DFT results

the aqueous cleavage of the Al-O bond of AlCl2(H2O)-OAl(OH)2(H2O) (a cluster model of Al2O3) by HF with H3O⁺, 3 further explicit waters, etchant at 1 mol/L, its parts already together, a path on which the metal first binds the new group
functional: LC-ωPBE-D3(BJ)/SMD//B3LYP-D4
remark: this method missed its lab check; the metal has fewer neighbors than in many solids, so may react far more easily than its film; the metal may hold too few waters; ωB97M-V's barriers on metals are below measured ones; forms with a further bridge, which can be much lower, were left out
Gibbs free energy of activation ΔG‡ at 25 °C for the greatest climb from the reactants or any previously reached minimum: 45.2 kJ mol⁻¹
log10(k_Eyring/s⁻¹) per bond at 25 °C with 1 mol/L pre-associated etchant: 4.9

a-SiO₂ (4.1 F/nm²), etch step (*O)3SiF + CF4(g) → (*O)2SiF2 + *OCF3 (CF4 breaking the Si-O back bond), Si site, starting coordination 1 F (1.56 Å) + 3 O (1.61, 1.62, 1.64 Å), rupture of the 1.64 Å bond, lateral cell area 1.45 nm²
functional: HSE06-D3(BJ)//r²SCAN+rVV10
remark: r2SCAN+rVV10 missed its lab check on barriers; one patch of a glass that a learned potential made; one site of one small amorphous model; the surface is metastable, as it has a lower form
intrinsic activation barrier (referenced to the adsorbed reactants): 3.65 eV
transition-state energy relative to the separated reactants: 3.42 eV
reverse activation energy: 4.70 eV
effective barrier (largest energy rise from an earlier to a later state along the pathway): 3.65 eV